Q: What does r2SCAN give for cubic La2MgTl in #225?
A: The density is 6.70 g/cm³, the cohesive energy (E_coh) is 3.26 eV/atom and the density of states at the Fermi level is 0.991 per eV per atom.

Task: estimate the r2SCAN+rVV10 result for tetragonal AgFPbS in #129.
Answer: density 8.16 g/cm³, energy above the lowest-energy combination of other phases 3 meV/atom and cohesive energy (E_coh) 3.74 eV/atom

Task: estimate the r2SCAN result for hexagonal La2Mg3P4 in #194.
Answer: density 3.57 g/cm³ and cohesive energy (E_coh) 4.20 eV/atom

Task: estimate the r2SCAN result for tetragonal P4Si3Zn2 in #141.
Answer: density 3.28 g/cm³, energy above the lowest-energy combination of other phases 60 meV/atom and cohesive energy (E_coh) 3.69 eV/atom

Q: What does r2SCAN give for tetragonal GeSeTh in #139?
A: The density is 8.76 g/cm³, the energy above the lowest-energy combination of other phases is -103 meV/atom, the cohesive energy (E_coh) is 5.57 eV/atom and the density of states at the Fermi level is 0.16 per eV per atom.
When GeSeTh (phase not stated) is measured, the density is 8.91 g/cm³ (tetragonal, calculated from lattice parameters).

Task: estimate the r2SCAN result for SrAu3Hg2 in P6/mmm.
Answer: density 13.01 g/cm³, energy above the lowest-energy combination of other phases 84 meV/atom and density of states at the Fermi level 0.38 per eV per atom

Q: What does r2SCAN+rVV10 give for orthorhombic BrGaSe in #62?
A: The density is 4.64 g/cm³, the energy above the lowest-energy combination of other phases is -39 meV/atom and the cohesive energy (E_coh) is 3.24 eV/atom.
As measured, BrGaSe (phase not stated) has a density of 3.96 g/cm³.

Task: estimate the r2SCAN result for Pb4Sn(CO3)5 in P1.
Answer: density 6.29 g/cm³, energy above the lowest-energy combination of other phases 52 meV/atom and cohesive energy (E_coh) 5.26 eV/atom

Task: estimate the r2SCAN result for tetragonal calcium hexafluorozirconate in #84.
Answer: density 3.99 g/cm³, energy above the lowest-energy combination of other phases 6 meV/atom and cohesive energy (E_coh) 5.77 eV/atom

Q: What does r2SCAN+U give for cubic F6K2MgZn in #225?
A: The density is 3.62 g/cm³.

Q: What does r2SCAN+rVV10 give for hexagonal AsNaSr in #189?
A: The density is 3.85 g/cm³, the energy above the lowest-energy combination of other phases is -78 meV/atom and the cohesive energy (E_coh) is 3.12 eV/atom.

Task: estimate the PBEsol result for CsRb(BF4)F in P3m1.
Answer: density 3.63 g/cm³

Q: What does r2SCAN give for triclinic Co3P8Rh in #1?
A: The density is 5.40 g/cm³, the energy above the lowest-energy combination of other phases is 20 meV/atom and the cohesive energy (E_coh) is 4.45 eV/atom.

Q: What does r2SCAN give for Pt2ZnGa in P4/mmm?
A: The density is 15.09 g/cm³, the energy above the lowest-energy combination of other phases is 55 meV/atom and the density of states at the Fermi level is 0.22 per eV per atom.

Task: estimate the r2SCAN+D3 result for trigonal AlCaHSi in #164.
Answer: density 2.31 g/cm³ and energy above the lowest-energy combination of other phases 16 meV/atom

Q: What does r2SCAN+rVV10 give for tetragonal copper tungsten sulfide in #111?
A: The density is 4.85 g/cm³, the energy above the lowest-energy combination of other phases is 46 meV/atom and the cohesive energy (E_coh) is 4.65 eV/atom.